DFT results

1. tetragonal AlTiN$_{2}$ [I4$_{1}$/amd, #141], F trapped at a vacancy of Al, F next to 1 Al and 2 Ti and 4 N, one Ti atom moved from its own site to a site of Al: PBEsol on rescaled r2SCAN geometries (remark: not checked against measurements; the lone vacancy reconstructs, with one Ti atom moved from its own site to a site of Al) binding energy of interstitial fluorine to the vacancy excluding ZPE (positive for attraction) 1.15 eV, vacancy trap binding energy for the fluorine interstitial (attraction positive, r2SCAN ZPVE included) 1.13 eV
2. hexagonal TaN [P$\bar{6}$m2, #187], F trapped at a vacancy of N, F with 6 Ta and 8 N neighbors: r2SCAN+rVV10 on rescaled r2SCAN geometries (remark: not checked against measurements) binding energy of interstitial fluorine to the vacancy excluding ZPE (positive for attraction) 3.35 eV, vacancy trap binding energy for the fluorine interstitial (attraction positive, r2SCAN ZPVE included) 3.41 eV
3. tetragonal Al$_{3}$Ru$_{2}$ [I4/mmm, #139], F trapped at a vacancy of Al, energetically preferred Al site, 4 Al and 1 Ru in the coordination shell of F: r2SCAN+rVV10 on rescaled r2SCAN geometries (remark: not checked against measurements) binding energy of interstitial fluorine to the vacancy excluding ZPE (positive for attraction) 1.79 eV, vacancy trap binding energy for the fluorine interstitial (attraction positive, r2SCAN ZPVE included) 1.81 eV